Formula, Symmetry, System, Method, Remark, Result
rhombohedral GaZn2CuY4, R-3m, "(11-20) surface, t_film = 4.9 Å", HSE03, -, average DOS within approximately ±0.2 eV of the Fermi level 1.032 states/eV per atom
WReS3Se, Cm, "sheet, 1 layer", r²SCAN, -, average DOS within approximately ±0.2 eV of the Fermi level 0.504 states/eV per atom
Ti2CrZn, P4/mmm, -, HSE, -, average DOS within approximately ±0.2 eV of the Fermi level 0.644 states/eV per atom; average electron speed at the Fermi level 3.391 10⁵ m/s
monoclinic Cu4Ru2La3, C2/m, "(010) surface, t_film = 4.2 Å", HSE, -, average DOS within approximately ±0.2 eV of the Fermi level 0.580 states/eV per atom
tetragonal PdTeI, P4_2/mmc, "(001) surface, t_film = 5.6 Å", r2SCAN+SOC, -, average DOS within approximately ±0.2 eV of the Fermi level 0.667 states/eV per atom
V2Mo3Cr4, P-3m1, "(10-10) surface, 7.3 Å film", DFT-LDA, -, average DOS within approximately ±0.2 eV of the Fermi level 1.031 states/eV per atom
rhombohedral Cu2PtSc4Mg, R-3m, "(10-10) surface, t_film = 4.0 Å", r²SCAN, -, average DOS within approximately ±0.2 eV of the Fermi level 1.150 states/eV per atom
ScPd2Sn, P63/mmc, "(10-10) surface, 11.6 Å film", GGA-PBEsol, doubtful, average DOS within approximately ±0.2 eV of the Fermi level 0.531 states/eV per atom
rhombohedral Al4AgCo2Ir, R-3m, "(11-20) surface, t_film = 8.4 Å", GGA-PBEsol, -, average DOS within approximately ±0.2 eV of the Fermi level 0.522 states/eV per atom
tetragonal Al2Ga2Eu, I4/mmm, "(100) surface, t_film = 4.2 Å", HSE, -, average DOS within approximately ±0.2 eV of the Fermi level 0.313 states/eV per atom; near-EF spin polarization 34.51 %; maximum atom-resolved spin moment 7.038 μB
tetragonal Co4TaTi5, P4/mmm, -, r²SCAN, -, average DOS within approximately ±0.2 eV of the Fermi level 0.683 states/eV per atom; near-EF spin polarization 37.13 %; maximum atom-resolved spin moment 1.408 μB
Sr2Ag, Pnma, "(100) surface, 8.8 Å film", r2SCAN+SOC, -, average DOS within approximately ±0.2 eV of the Fermi level 0.777 states/eV per atom
tetragonal CuNi2Hf, I4/mmm, "(100) surface, t_film = 5.6 Å", HSE, -, average DOS within approximately ±0.2 eV of the Fermi level 0.646 states/eV per atom
tetragonal SnTa2, I4/mmm, "(110) surface, t_film = 10.0 Å", r²SCAN, -, average DOS within approximately ±0.2 eV of the Fermi level 1.075 states/eV per atom
monoclinic Ti2Hf2N3, C2/m, "(001) surface, t_film = 10.1 Å", HSE, -, average DOS within approximately ±0.2 eV of the Fermi level 0.280 states/eV per atom
Ru3TaGe2, -, "film, in (101) orientation,, film thickness ~11 Å, plane indexed on the ordered lattice, Ni replacing the outermost Ru atoms", optB88-vdW, -, average DOS within approximately ±0.2 eV of the Fermi level 0.587 states/eV per atom
tetragonal GaBaSbF, P4/nmm, -, optB86b-vdW, -, average DOS within approximately ±0.2 eV of the Fermi level 0.185 states/eV per atom
tetragonal NiThSi, I4_1md, "(110) surface, t_film = 7.1 Å", r²SCAN, -, average DOS within approximately ±0.2 eV of the Fermi level 0.860 states/eV per atom
Ti2PBi, P63/mmc, "(11-20) surface, 3.6 Å film", r2SCAN+SOC, -, average DOS within approximately ±0.2 eV of the Fermi level 0.676 states/eV per atom
trigonal In2CuAgNi2, P3m1, -, BLYP, -, average DOS within approximately ±0.2 eV of the Fermi level 0.475 states/eV per atom
tetragonal CuAg4, I4/m, -, r2SCAN+SOC, -, average DOS within approximately ±0.2 eV of the Fermi level 0.261 states/eV per atom
monoclinic Sc6Se5S, C2/m, "(010) surface, t_film = 5.7 Å", GGA-PBEsol, -, average DOS within approximately ±0.2 eV of the Fermi level 0.584 states/eV per atom
orthorhombic CuPt2, Cmcm, -, WC, -, average DOS within approximately ±0.2 eV of the Fermi level 0.981 states/eV per atom
rhombohedral Zn6CuPtBa2, R-3m, "(10-10) surface, t_film = 7.6 Å", GGA-PBEsol, -, average DOS within approximately ±0.2 eV of the Fermi level 0.569 states/eV per atom